Calculated properties

| compound | functional | remark | result |
|---|---|---|---|
| gas-phase dissociative ionization e⁻ + BMe3(OMe2) → BMe3⁺ + Me2O + 2 e⁻ | PBE0-D3(BJ)//ωB97X-D3(BJ) | not checked against measurements | thermochemical threshold at 0 K 9.73 eV |
| reaction Al(CH3)2Cl2* + TiCl3* → Ti(CH3)Cl3* + Al(CH3)Cl2* on the Al-terminated Al3Ti(110) surface | optB88-vdW//rev-vdW-DF2 | this method puts whole depositions too far uphill | reaction energy relative to isolated adsorbed species, without coadsorbate interactions -0.57 eV |